r²SCAN run on Ca2Ag4Zn5 (Fmmm, No. 69) finished: interband contribution to ε2 at 0.5 eV = 79, interband contribution to ε2 at 0.75 eV = 52, interband contribution to ε2 at 1 eV = 29, interband contribution to ε2 at 1.25 eV = 18, interband contribution to ε2 at 1.5 eV = 17, interband contribution to ε2 at 2 eV = 13